DFT results

Ba2Y(BO3)2Cl [P21/m, monoclinic] / r2SCAN+U, at the ground state's structure / estimated depth of Ce³⁺'s 5d level below the conduction band 0.49 eV
K3GdI3Cl3 [R3] / r2SCAN+U, at the ground state's structure / estimated depth of Ce³⁺'s 5d level below the conduction band 0.87 eV
Sr2LaGaO5 [Ima2] / r2SCAN+U, at the ground state's structure / estimated depth of Ce³⁺'s 5d level below the conduction band 0.63 eV
CaY2BeO5 [Pna21, orthorhombic] / PBEsol, at the ground state's structure / estimated depth of Ce³⁺'s 5d level below the conduction band 0.11 eV
Ca2Mg(PO4)2·2H2O [P-1, triclinic] / r2SCAN+U, at the ground state's structure / estimated depth of Ce³⁺'s 5d level below the conduction band 1.75 eV
CaHPO4 [P1, triclinic] / r2SCAN+U, at the ground state's structure / estimated depth of Ce³⁺'s 5d level below the conduction band 1.63 eV
Y3GaO6 [Cmc21, orthorhombic] / r2SCAN+U, at the ground state's structure / estimated depth of Ce³⁺'s 5d level below the conduction band 0.09 eV
Ca3Al2Si3O12 [Ia-3d, cubic] / PBEsol, at the ground state's structure / estimated depth of Ce³⁺'s 5d level below the conduction band 1.34 eV
Gd3CdAlS7 [P63] / r2SCAN+U, at the ground state's structure / estimated depth of Ce³⁺'s 5d level below the conduction band 0.10 eV
SrAl2O4 [P21, monoclinic] / r2SCAN+U, at the ground state's structure / estimated depth of Ce³⁺'s 5d level below the conduction band 0.72 eV
Y2O2(O2) [C2/m, monoclinic] / PBEsol, at the ground state's structure / estimated depth of Ce³⁺'s 5d level below the conduction band 0.36 eV
GdSeI [Pmmn, orthorhombic] / PBEsol, at the ground state's structure / estimated depth of Ce³⁺'s 5d level below the conduction band 0.46 eV
NaLa(CO3)2 [Pmc21, orthorhombic] / PBEsol, at the ground state's structure / estimated depth of Ce³⁺'s 5d level below the conduction band 0.45 eV
B-type Gd2Si2O7 / r2SCAN+U, at the ground state's structure / estimated depth of Ce³⁺'s 5d level below the conduction band 0.49 eV
Ba2Si5N8 [Pmn21] / r2SCAN+U, at the ground state's structure / estimated depth of Ce³⁺'s 5d level below the conduction band 1.05 eV
LaLuO3 [Pnma] / r2SCAN+U, at the ground state's structure / estimated depth of Ce³⁺'s 5d level below the conduction band 0.58 eV